Computed values

crystal  symmetry  case  functional  remark  result
Sr7CaTi6Ir2O24  P2  -  HSE06  -  theoretical density 6.02 g/cc; ΔE vs. competing phases 11 meV/atom
Hf-Zr compound HfZr7  P-6m2  -  r2SCAN  -  magnetization M 0.00 μB/atom
Sr23Hf4RuO32  Cmmm  -  r²SCAN0  -  theoretical electronic band gap 4.57 eV
tristrontium aluminate  C2/c  -  r2SCAN  -  cell volume per atom 14.4 A^3/atom
Rb3BP2  C2/c  (010) surface  r²SCAN+rVV10  -  specific surface energy 0.30 J m-2
AuInO2  R-3m  -  r2SCAN  -  theoretical density 9.67 g/cc; ΔE vs. competing phases 22 meV/atom; cohesive energy Ec 4.02 eV atom⁻¹
Cu2GeTe2Se  Imm2  -  r²SCAN+rVV10  -  E_surf for the lowest-energy termination of the most easily formed face 0.43 J m-2; WF of the most easily formed facet in its most stable termination 4.66 eV
FeCo10B3 (iron cobalt boride)  Fm-3m  fluorine in an interstitial position  r2SCAN  with a doubt in its output  binding energy of an extra fluorine atom to the host lattice 1.12 eV
Sc6IrO12 (scandium iridium oxide)  R-3  -  harmonic phonons (r²SCAN, with PBEsol+U's Born charges)  -  lowest optical phonon frequency ω_opt(Γ) in r2SCAN (< 0 if imaginary) 144 cm⁻¹; highest optical phonon frequency at the Gamma point calculated with r2SCAN without LO/TO splitting 757 cm⁻¹; softest cell-doubling zone-boundary phonon in r2SCAN (imaginary frequencies given as negative) 63 cm⁻¹; frequency of the most unstable phonon mode from r2SCAN (negative, or 0 if all modes are stable) 0 cm⁻¹; upper limit of the r2SCAN phonon spectrum 760 cm⁻¹; average phonon frequency ⟨ω⟩ calculated with r2SCAN 374 cm⁻¹
PX-phase lead titanate  -  manganese incorporated on the titanium sublattice  the study of a defect (r²SCAN, against HSE06's band edges)  -  defect formation energy for a midgap Fermi level, minimized over the allowed atomic chemical potentials 0.33 eV
MgCd2Se3 (magnesium cadmium selenide)  Imm2  -  the study of doping limits (r²SCAN+rVV10, against HSE06's band edges)  -  upper limit of the Fermi level under n-type doping, measured down from the CBM -0.57 eV; p-type pinning energy relative to the VBM 0.09 eV; larger of the doping-limit offsets EC − E_lim(n) and E_lim(p) − EV 0.09 eV
Mg3Rh4As  Im-3m  (110) surface  r2SCAN  -  specific surface energy 1.54 J m-2
sodium hexatitanate  C2/m  -  r2SCAN  -  theoretical density 3.51 g/cc; ΔE vs. competing phases -2 meV/atom; cohesive energy Ec 6.36 eV atom⁻¹
Tm3RuZn2  P4/mmm  -  r2SCAN  4f moments left out  magnetization M 0.00 μB/atom
Pt2ZnIn2  P-3m1  (10-10) surface  r2SCAN  -  WF 4.14 eV
BaCa3Zr4O12 (barium calcium zirconium oxide)  P4/mmm  -  r2SCAN  -  cell volume per atom 14.1 A^3/atom
Fe2TaGa  Fm-3m  (210) surface  r2SCAN  -  WF 4.17 eV
Na5InS4 (sodium indium sulfide)  P2_1/m  -  DD-r²SCANH with spin-orbit coupling  -  lowest direct band-to-band transition energy minus band gap in DD-r2SCANH 0.00 eV
(130) thorium digermanide surface  Cmmm  -  r2SCAN  -  WF 3.89 eV
Fe6Zn2C (iron zinc carbide)  Fm-3m  -  r2SCAN  -  compression modulus 162 GPa
magnesium zirconate  R-3  -  r2SCAN  -  compression modulus 156 GPa
Fe-Co-Ga compound FeCo4Ga  C2/m  (11-2) surface plane  r2SCAN  -  specific surface energy 2.15 J m-2
Ti8ON7  Fm-3m  -  r²SCAN+rVV10  -  cell volume per atom 9.5 A^3/atom
SrRu2P2 (strontium ruthenium phosphide)  I4/mmm  -  r2SCAN  -  theoretical electronic band gap 0.00 eV